DFT results

We ran HSE06 hybrid DFT on interstitial O in amorphous InGaZnO4 (cooled at 270 K/ps) (remark: a learned potential made the glass; not checked against measurements; it may sooner change its charge at some sites; a lower hop is often missed) and found that its standard deviation over sites of the lowest single-hop barrier (charge -2, the spare oxide ion moves on) is 0.30 eV.